DFT results

| Crystal | Case | Theory | Remark | Result |
|---|---|---|---|---|
| the gas-phase dissociative electron attachment e⁻ + ZnMe(OMe) → ZnMe⁻ + OCH3 | - | r2SCAN-D4//ωB97X-D3(BJ) | not checked against measurements | thermochemical threshold energy at 0 K 2.79 eV |
| amorphous SiO2 with 4.1 F atoms/nm² | N atom (bonded to 2 C, and to Si of the surface) of intact adsorbed pyridine, areal coverage of 0.69 per square nanometer | r2SCAN on r2SCAN+rVV10 geometries | one small patch, and a learned potential made the glass; the surface is metastable, as it has a lower form | Bader charge of N (ground state) -1.39 e; Bader charge of N (with the core hole, counting its charge) -1.23 e; adsorbate's gain of Bader electrons with the core hole (which overstates the charge transfer) 0.12 |
| single W atom on freestanding 1H-WS2 monolayer with two adjacent S column vacancies (four S atoms missing) | - | r2SCAN+rVV10 | this method missed its lab check | binding energy (at its deepest site, against the free atom, positive if bound) 5.73 eV; energy relative to the free atom (at the transition state for passing through) -3.66 eV; energy relative to bulk W (at its deepest site) 2.63 eV; energy relative to bulk W (at the transition state for passing through) 4.70 eV; energy relative to an adatom on the pristine sheet (at its deepest site) -4.30 eV; energy relative to an adatom on the pristine sheet (at the transition state for passing through) -2.24 eV |
| Si(111), with one H on each top Si atom | etch step (*Si)2SiCl2 → the surface without it + SiCl2(g) (SiCl2 leaving; once the site has reacted with 1 HCl), 1.15 nm² cell | r2SCAN+rVV10 | this method missed its lab check on desorption | reaction energy (to the separated products) 3.17 eV; desorption energy of the gaseous product 0.49 eV |
| substitutional P at the Ir site 2.3 Å below the Al/Ir-terminated IrAl(110) surface | P moves off-site on relaxation | BEEF-vdW on rescaled rev-vdW-DF2 geometries | the same calculation in rev-vdW-DF2 missed its lab check on pure metals | substitution energy (P taken from gaseous PH3 minus 3/2 H2, Ir returned to solid Ir) 2.25 eV; segregation energy (from the like site 4.4 Å deep, negative if this site is favored) -0.88 eV |
| gas-phase ion-pair formation e⁻ + MoCl5(NMe3) → MoCl4(NMe3)⁺ + Cl⁻ + e⁻ | - | PBE0-D3(BJ)//ωB97X-D3(BJ) | not checked against measurements | thermochemical threshold energy at 0 K 6.17 eV |
| coincidence interface of Cu(111) with two sheets of graphene | commensurate 12:13 surface cells, θ = 16.1°, ε(graphene) = -1.5%, -1.5% | RPBE+D4 | not checked against measurements; an idealized interface | work of cleaving inside the Cu, leaving its interfacial layer attached 4.00 J/m² |
| amorphous In-Ga-Zn oxide (In:Ga:Zn = 3:1:2) | O atom (bonded to 3 In and 1 Zn; 2.86 Å from the defect) at an O vacancy (charge 0; the missing O was bonded to 2 In and 2 Zn; nearest metals Zn at 1.7 Å, In at 2.0 Å, Zn at 2.3 Å, In at 2.5 Å and In at 3.2 Å) | r²SCAN | not checked against measurements; a learned potential made the glass; it may ionize in a larger cell; with the core hole its sign may differ | initial-state O 1s binding-energy shift (relative to its element's mean in the defect-free film) 0.08 eV; initial-state O 1s binding-energy shift (relative to the same atom without the defect) -0.03 eV |